DFT results

We ran r2SCAN+U on NiCoCm2O6 (space group R-3) and found that its electron density-of-states effective mass is 2.7 m₀, its N_c at 300 K is 1.1e+20 per cm³, its separation between the lowest conduction band and the next one of the same spin is 0.95 eV, its separation between the spin-up and spin-down conduction band minima is 0.72 eV, its hole eff. mass is 0.87 m₀ and its hole density-of-states effective mass is 2.3 m₀.
We ran DFT-r2SCAN on Au2 Ni1 Ti1 (space group Pmmn) and found that its B_0 is 175 GPa.
We ran DFT-r2SCAN on In1 Pd4 Sb3 Sr2 (space group P-4m2) and found that its worst-axis resistivity scaling figure of merit ρ_0 × λ is 21.0 ×10⁻¹⁶ Ω m².
When Be1 Ge1 Na2 O4 (space group P21/c) is calculated with r2SCAN+SOC, the valence-band spin splitting Δ_v is 0.00 meV, the valence-band spin-splitting coefficient α is 0.00 eV Å, the SOC-induced conduction-band spin splitting is 0.00 meV and the spin-splitting parameter α of the conduction band is 0.00 eV Å.
When Al1 Mn2 Ru1 (space group F-43m) is calculated with DFT-r2SCAN, the reflectivity (450 nm) is 55 %, the reflectivity (550 nm) is 54 %, the reflectivity (633 nm) is 53 % and the reflectivity (650 nm) is 53 %.
When Al6 Ni2 Y3 (space group Im-3m) is calculated with DFT-r2SCAN, the V_zz at the Y nucleus is 4.15 ×10²¹ V/m², the Y quadrupolar asymmetry parameter η_Q is 0.00, the V_zz at the Ni nucleus is -8.02 ×10²¹ V/m², the Ni quadrupolar asymmetry parameter η_Q is 0.00, the Ni quadrupolar coupling constant C_Q (absolute value) is 31.4 MHz and the highest Ni NQR frequency is 15.7 MHz.
When Ag8 Al4 Sr1 (space group I4/mmm) is calculated with DFT-r2SCAN, the plasma energy is 4.77 eV, the root-mean-square Fermi velocity is 7.46 ×10⁵ m/s, the bulk resistivity × electron mean free path is 17.3 ×10⁻¹⁶ Ω m², the minimum plasma frequency is 4.49 eV, the plasma frequency along the direction where it is highest is 5.29 eV and the resistivity × MFP along the best axis is 14.0 ×10⁻¹⁶ Ω m².
We ran DFT-r2SCAN on Li3MnCr2S6 (space group C2/m) and found that its total magnetic moment per atom is 0.8 μ_B/atom.